| crystal | symmetry | experiment | method | remark | formation energy [eV/atom] |
|---|---|---|---|---|---|
| InTlCl6 | R-3 | - | r²SCAN | - | -1.05 |
| anti-CdCl2-type Cs2O | R-3m | formation enthalpy -346 kJ/mol (hexagonal, 298 K) | PBEsol | - | -1.06 |
| NbRuIr2 | P4/mmm | - | HSE06 | doubtful: it includes the strain energy of another functional's geometry | -0.66 |
| CoGeMn | I4mm | - | RPA@PBEsol | doubtful: it includes the strain energy of another functional's geometry | 0.04 |
| BiSc3SeTe5 | P21/m | - | LDA | doubtful: it includes the strain energy of another functional's geometry | -0.98 |
| Ru2SnZr | Fm-3m | - | RPA@r2SCAN | - | -0.69 |
| La2Cu2CSi2 | C2/m | - | BEEF-vdW | doubtful: it includes the strain energy of another functional's geometry | -0.30 |
| CoInS2 | R-3m | - | PBEsol | - | -0.42 |
| Nb3VPt4Si4 | Pm | - | r²SCAN | - | -0.83 |
| GeS3Sr2 | C2/c | - | SevenNet-l3i5 (machine-learned potential) | - | -1.46 |
| CdCo6Hf4Mg3 | Pm | - | r²SCAN | - | 0.07 |
| BiCdGeP | I212121 | - | r²SCAN | - | 0.06 |